HSE06 hybrid DFT predicts that Au₂P₇ [C2/m] has a computed E_g (direct) of 1.27 eV.

r2SCAN meta-GGA gives KNdRu₄P₄ [P4/mmm] a D_calc of 6.35 g cm⁻³ and a density of states at the Fermi energy of 0.327 per eV per atom.

r²SCAN+rVV10 gives CrWBr₆ [P-31m] a volume per atom of 28 A^3/atom.

PBEsol+DMFT at 600 K gives alpha-Sr2VO4 [I4/mmm] (double counting: following, kelvin: 600) a share of the density of states projected onto magnetic ions at the poorer edge of that gap of 0.0 %.

DFT (PBE) gives ZrPtSi [Pnma] a D_calc of 10.52 g cm⁻³, a formation energy with respect to competing phases of -223 meV/atom, an atomisation energy per atom of 6.60 eV/atom and a density of states at the Fermi energy of 0.11 per eV per atom.

r²SCAN+U predicts that KCr₃F₉ [C2/c] has a volume per atom of 13 A^3/atom.

r2SCAN meta-GGA gives Sr3La2Al2O9 [I4/mmm] an atomisation energy per atom of 6.25 eV/atom.

r²SCAN+U fit to orders, Monte Carlo predicts that Ba2MnUO6 [Fm-3m] has a Curie temperature from energy mapping of 46 K. Experiment gives it a Curie temperature of 55 K.

HSE06 hybrid DFT predicts that Cu₂ZnTiS₄ [P-42m] has a computed electronic band gap of 2.1 eV.

r²SCAN+U predicts that V₂F₉ [P1] (element: Li) has an average binding energy E_b of Li in the voids of the host lattice of 5.27 eV/atom, an average Li intercalation voltage of 5.27 V, a volumetric swelling on lithium uptake of 2.1 %, a number of Li atoms inserted per formula unit of 1 and a decomposition energy after filling with lithium (negative if stable) of -4 meV/atom.

DFT (PBE) gives Yb₃Ga₄Al₅ [P4/mmm] (compare: mixture) an E_g (PBE) of 0.00 eV.

HSE06 hybrid DFT gives Ba2AcBiO6 [P21/c] a computed E_g (direct) of 3.86 eV.

PET-OMATPES, in a cluster expansion on structures that the potential relaxed and DFT didn't gives Fe₃RuSi₄ [Cmmm] (pair: Fe Ru) an anti-site defect concentration at T = 1000 K (MLIP-trained CE) of 75 % and a chemical ordering energy from a cluster expansion fitted to a machine-learning potential of -9 meV/atom.

HSE06+D3 predicts that MoSe₂ [P6₃/mmc] has a total magnetic moment per atom of 0.0 μB/atom.

DFT (PBE) gives LiAuI₄ [P2₁/c] an enthalpy of formation of -0.5 eV/atom.

r²SCAN+rVV10 gives Sr₃Fe₂O₅ [Immm] a volume per atom of 14 A^3/atom.

PBEsol+DMFT at 600 K predicts that Mn3O4 [R-3m] (double counting: following, kelvin: 600) has a share of the density of states projected onto magnetic ions at the poorer edge of that gap of 50 %.

r2SCAN meta-GGA gives Li₂La₂Co₁₅ [R-3m] a maximum local magnetic moment of 1.90 μB, a μ_0M of 1.12 T and an absolute DOS spin polarization at E_F of 62 %.

DFT (PBE) predicts that MnCl₂ [P2/m] has an enthalpy of formation of -1.1 eV/atom. Measurements on MnCl2 (R-3m) find a formation enthalpy of -112.3 kcal/mol (298 K).

HSE06 hybrid DFT gives Ba2HgCdTe4 [I-42m] a computed electronic band gap of 1.5 eV.

r²SCAN+U+rVV10 gives NaMnPO₄·H₂O [P2₁] a D_calc of 3.23 g cm⁻³ and a formation energy with respect to competing phases of 33 meV/atom.

DFT (PBE) gives MgBeSi₃C₄ [P3m1] a volume per atom of 10 A^3/atom.

HSE06 hybrid DFT predicts that K₂Al₂Sb₂O₇ [P-3m1] has a computed E_g (direct) of 4.74 eV.

DFT-LDA predicts that Cs₂SrF₄ [I4/mmm] (compare: mixture) has a volume in the local-density approximation of 21.98 A^3/atom and a LDA formation energy of -3.390 eV/atom.

r²SCAN+U+rVV10 predicts that LuCoO₃ [Pnma] (remark: the magnetic order is undecided) has a total magnetic moment per atom of 0.0 μB/atom.

r2SCAN meta-GGA predicts that BiCu3S3 [R3c] has a B_0 of 42 GPa.

r²SCAN+U+rVV10 predicts that Mn3W2Cl12 [P31m] has a D_calc of 3.96 g cm⁻³ and a formation energy with respect to competing phases of 55 meV/atom.

r2SCAN meta-GGA gives PdSiBr₇ [P-1] a volume per atom of 34 A^3/atom.

HSE06 hybrid DFT gives HfTi₂N₃Cl₃ [Aea2] a computed E_g (direct) of 1.87 eV.

r2SCAN meta-GGA predicts that SrFe₄B₄ [P4₂/n] has a D_calc of 5.92 g cm⁻³, a formation energy with respect to competing phases of 155 meV/atom, an atomisation energy per atom of 5.17 eV/atom and a density of states at the Fermi energy of 0.35 per eV per atom.

r2SCAN meta-GGA predicts that Ti2TaMnOs4 [I4/mmm] has a D_calc of 15.39 g cm⁻³, a formation energy with respect to competing phases of -1 meV/atom, an atomisation energy per atom of 7.18 eV/atom and a density of states at the Fermi energy of 0.23 per eV per atom.

HSE06 hybrid DFT gives CsI₂Br [Pmn2₁] a volume per atom of 57 A^3/atom.